First-principles data

K2MgSnTe4 (I-42m) was studied in phonons at Γ and the response to a field (r2SCAN+rVV10), where its total (electronic + ionic) dielectric constant passed to AMSET equals 9.6 and its effective polar-optical-phonon (POP) energy equals 20 meV.
Ca2HfO4 (Pbam) was studied in an optimally tuned hybrid (PBE-based, with a spin-orbit correction), where its offset of the lowest direct gap above the band gap, calculated with the optimally tuned hybrid equals 0.00 eV.
Sb2S3 (R-3m) was studied in HSE06+D3, where its calculated minimum vertical gap between the valence and conduction bands equals 0.59 eV, its density equals 4.90 g cm⁻³ and its ΔE vs. competing phases equals 87 meV/atom. In the lab, Sb2S3 (Pnma) shows a smallest direct gap of 1.72 eV (single crystal, optical absorption) and a density of 4.6 g/cm³ (293 K).
CsVO3 (Pbcm) was studied in r2SCAN+rVV10, where its density equals 4.13 g cm⁻³, its ΔE vs. competing phases equals -22 meV/atom and its crystal binding energy relative to isolated atoms equals 5.44 eV atom⁻¹.
Within r2SCAN, BiMgO3 (R3) is found to have a r2SCAN-BTE κl ∥ a at 300 K of 3.50 W/m·K, a lattice thermal conductivity along the b axis at 300 K (BTE, r2SCAN) of 3.50 W/m·K, a κL,c(300 K) from DFT (r2SCAN) + phonon BTE of 3.61 W/m·K, a Λ50 at 300 K (phonon BTE, r2SCAN) of 55.5 nm, an isotopically pure average lattice thermal conductivity at 300 K (r2SCAN, BTE) of 3.54 W/m·K and a fractional four-phonon contribution to the inverse lifetime of heat-carrying phonons at 300 K from Boltzmann transport theory at the r2SCAN level of 5.6 %.
Ba2CuGeSi2 (Fmmm) was studied in PBEsol, where its resistivity of a square wire of width 8 nm at 300 K equals 115.8 μΩ-cm.
Within r2SCAN, the (1 1 5) facet of Mg4ZrPd15 (P4/mmm) is found to have an E_surf of 1.45 J/m².
Within r2SCAN, Mg3ReH7 (P63/mmc) is found to have a density of 4.16 g cm⁻³, a ΔE vs. competing phases of -78 meV/atom and a crystal binding energy relative to isolated atoms of 2.95 eV atom⁻¹.
Within r2SCAN, the (11-26) facet of CdGa4As4S (R3m) (remark: may be polar) is found to have an E_surf of 0.89 J/m².
Sr3Si2As4 (C2/c) (gap: HSE06, wavelength: 589, thickness: 500) was studied in r2SCAN with independent particles and HSE06's gap, at long wavelengths, where its static refractive index in the independent-particle approximation equals 2.91 and its Δn(ω→0) in the IPA equals 0.217.
AgHgAsO4 (Cmcm) was studied in r2SCAN, where its elastic shear modulus equals 11 GPa and its Young modulus equals 31 GPa.
Within r2SCAN, the (010) surface of Sc6Ni2N (P21/c) (no spin) is found to have an E_surf of 1.42 J/m².